Computed values

Within DFT (r2SCAN), melt-quenched amorphous Al–Zr–O–N (29.4 at.% Al, 10.9 at.% Zr, 47.8 at.% O and 12 at.% N) (remark: a learned potential made the glass) is found to have a static dielectric constant of 13.4.
Within r2SCAN+rVV10, amorphous La40Y39Ta21 oxide (remark: a learned potential made the glass) is found to have a density ρ of 6.400 g cm⁻³, a tensile modulus of 93.5 GPa, a ⟨CN_cation⟩ of 6.53, a mean bond length of 2.321 Å and an energy of formation from the elements of -3.64 eV/atom.
Within r2SCAN with HSE06's shift, melt-quenched amorphous La–Ti–Al–O (25.9 at.% La, 9.5 at.% Ti, 2.7 at.% Al and 61.9 at.% O) (remark: a learned potential made the glass) is found to have a calculated Tauc gap of 4.67 eV and an optical constant n at 633 nm of 2.092.
Within r2SCAN with HSE06's shift, melt-quenched amorphous Nb–La–O (23.8 at.% Nb, 6.7 at.% La and 69.5 at.% O) (remark: a learned potential made the glass) is found to have a calculated Tauc gap of 4.21 eV and an optical constant n at 633 nm of 2.190.
melt-quenched amorphous Al–Mg–Si–P–O (9.9 at.% Al, 9.2 at.% Mg, 9.2 at.% Si, 8.4 at.% P and 63.4 at.% O) was studied in r2SCAN with HSE06's shift (remark: a learned potential made the glass), where its calculated Tauc gap equals 6.56 eV and its optical constant n at 633 nm equals 1.554.
melt-quenched amorphous Zn–Sn–Ga–O (27.4 at.% Zn, 13.3 at.% Sn, 2.1 at.% Ga and 57.2 at.% O) was studied in DFT (r2SCAN) (remark: a learned potential made the glass), where its static dielectric constant equals 14.3.
Within r2SCAN with HSE06's shift, melt-quenched amorphous Si–Y–Al–O (18.8 at.% Si, 14.1 at.% Y, 3.3 at.% Al and 63.8 at.% O) (remark: a learned potential made the glass) is found to have a calculated Tauc gap of 6.31 eV and an optical constant n at 633 nm of 1.699.
amorphous Ge25Si8S34Se33 was studied in r2SCAN with HSE06's shift (remark: a learned potential made the glass), where its optical constant n at 1550 nm equals 2.198.
Within DFT (r2SCAN), amorphous Al50La23Ta22Si5 oxide (remark: a learned potential made the glass) is found to have a calculated band gap including tail states of 4.01 eV.
melt-quenched amorphous Si–Zn–O (24.8 at.% Si, 12.8 at.% Zn and 62.4 at.% O) was studied in r2SCAN+rVV10 (remark: a learned potential made the glass), where its density ρ equals 2.994 g cm⁻³, its tensile modulus equals 62.1 GPa, its ⟨CN_cation⟩ equals 3.96, its mean bond length equals 1.737 Å and its energy of formation from the elements equals -2.59 eV/atom.
melt-quenched amorphous SnSiS (atomic ratio Sn:Si:S = 10:5:85) was studied in r2SCAN+rVV10 (remark: a learned potential made the glass), where its density ρ equals 2.538 g cm⁻³, its tensile modulus equals 14.5 GPa, its mean number of nearest neighbours equals 2.38, its mean bond length equals 2.231 Å and its energy of formation from the elements equals -0.120 eV/atom.
Within a learned potential, melt-quenched amorphous Si–Mg–O–N (29.6 at.% Si, 10.4 at.% Mg, 40.8 at.% O and 19.2 at.% N) is found to have a density ρ of 2.658 g cm⁻³, a number density of atoms of 79.80 atoms/nm³ and a ⟨CN_cation⟩ of 4.173.
amorphous Si59P27Al14 oxide was studied in r2SCAN+rVV10 (remark: a learned potential made the glass), where its density ρ equals 2.364 g cm⁻³, its tensile modulus equals 64.7 GPa, its ⟨CN_cation⟩ equals 4.04, its mean bond length equals 1.616 Å and its energy of formation from the elements equals -2.80 eV/atom.
Within DFT (r2SCAN), melt-quenched amorphous SiN<sub>0.25</sub> (2.248 g/cc) (remark: a learned potential made the glass) is found to have a static dielectric constant of 13.4.
melt-quenched amorphous GeSiTeSe (atomic ratio Ge:Si:Te:Se = 21:21:27:31) was studied in r2SCAN+rVV10 (remark: a learned potential made the glass), where its density ρ equals 4.315 g cm⁻³, its tensile modulus equals 20.2 GPa, its mean number of nearest neighbours equals 2.82, its mean bond length equals 2.490 Å and its energy of formation from the elements equals -0.126 eV/atom.
Within r2SCAN with HSE06's shift, melt-quenched amorphous AsSbTe (atomic ratio As:Sb:Te = 34:14:52) (remark: a learned potential made the glass) is found to have an optical constant n at 1550 nm of 4.597.
melt-quenched amorphous AsSbS (atomic ratio As:Sb:S = 9:59:32) was studied in r2SCAN with HSE06's shift (remark: a learned potential made the glass), where its optical constant n at 1550 nm equals 4.539.
Within DFT (r2SCAN), amorphous Si55Y28Al17 oxynitride with 32% N (remark: a learned potential made the glass) is found to have a static dielectric constant of 10.3.
melt-quenched amorphous Ta–Si–Ge–O (22 at.% Ta, 4.2 at.% Si, 3.6 at.% Ge and 70.3 at.% O) was studied in DFT (r2SCAN) (remark: a learned potential made the glass), where its static dielectric constant equals 13.9.
melt-quenched amorphous Ta–Ti–O (18.2 at.% Ta, 12.1 at.% Ti and 69.7 at.% O) was studied in r2SCAN with HSE06's shift (remark: a learned potential made the glass), where its calculated Tauc gap equals 4.28 eV and its optical constant n at 633 nm equals 2.225.
Within r2SCAN with HSE06's shift, melt-quenched amorphous Hf–La–Si–O–N (20.6 at.% Hf, 9.9 at.% La, 9.1 at.% Si, 32.6 at.% O and 27.8 at.% N) (remark: a learned potential made the glass) is found to have a calculated Tauc gap of 3.73 eV and an optical constant n at 633 nm of 2.236.
Within r2SCAN with HSE06's shift, melt-quenched amorphous SbSeS (atomic ratio Sb:Se:S = 40:28:32) (remark: a learned potential made the glass; this method failed a lab check: Tauc gap, between like materials) is found to have a calculated Tauc gap of 1.62 eV.
amorphous In56Zn44 oxide was studied in r2SCAN+rVV10 (remark: a learned potential made the glass), where its density ρ equals 6.389 g cm⁻³, its tensile modulus equals 102 GPa, its ⟨CN_cation⟩ equals 4.97, its mean bond length equals 2.094 Å and its energy of formation from the elements equals -1.68 eV/atom.
melt-quenched amorphous GeSbTe (atomic ratio Ge:Sb:Te = 32:27:41) was studied in r2SCAN with HSE06's shift (remark: a learned potential made the glass; this method failed a lab check: Tauc gap, between like materials), where its calculated Tauc gap equals 0.408 eV.
Within DFT (r2SCAN), melt-quenched amorphous In–Zn–Ge–Al–O (28.1 at.% In, 5.2 at.% Zn, 4.4 at.% Ge, 2.4 at.% Al and 59.8 at.% O) (remark: a learned potential made the glass) is found to have a static dielectric constant of 14.9.
melt-quenched amorphous Hf–Zr–O (20.3 at.% Hf, 13 at.% Zr and 66.7 at.% O) was studied in r2SCAN with HSE06's shift (remark: a learned potential made the glass), where its calculated Tauc gap equals 5.19 eV and its optical constant n at 633 nm equals 2.140.
melt-quenched amorphous Ti–Ge–Ta–O (16.4 at.% Ti, 13.5 at.% Ge, 3 at.% Ta and 67.2 at.% O) was studied in DFT (r2SCAN) (remark: a learned potential made the glass), where its static dielectric constant equals 14.9.
Within r2SCAN with HSE06's shift, melt-quenched amorphous Al–Hf–Ba–O (33.3 at.% Al, 4 at.% Hf, 2.4 at.% Ba and 60.3 at.% O) (remark: a learned potential made the glass) is found to have a calculated Tauc gap of 5.81 eV and an optical constant n at 633 nm of 1.727.
melt-quenched amorphous SbTe<sub>4</sub> was studied in r2SCAN+rVV10 (remark: a learned potential made the glass), where its density ρ equals 5.850 g cm⁻³, its tensile modulus equals 19.8 GPa, its mean number of nearest neighbours equals 2.51 and its energy of formation from the elements equals 0.0592 eV/atom.
melt-quenched amorphous Si–B–Y–O–N (20.7 at.% Si, 13.2 at.% B, 7.4 at.% Y, 31.1 at.% O and 27.6 at.% N) was studied in r2SCAN+rVV10 (remark: a learned potential made the glass), where its density ρ equals 3.063 g cm⁻³, its tensile modulus equals 110 GPa, its ⟨CN_cation⟩ equals 4.04, its mean bond length equals 1.808 Å and its energy of formation from the elements equals -2.10 eV/atom.
Within r2SCAN with HSE06's shift, melt-quenched amorphous Sn–Si–W–Zn–O (15.2 at.% Sn, 6.9 at.% Si, 5.9 at.% W, 5 at.% Zn and 67 at.% O) (remark: a learned potential made the glass) is found to have a calculated Tauc gap of 3.82 eV and an optical constant n at 633 nm of 1.908.
Within r2SCAN with HSE06's shift, amorphous Ge48Sn13Te23Se16 (remark: a learned potential made the glass) is found to have an optical constant n at 1550 nm of 4.748.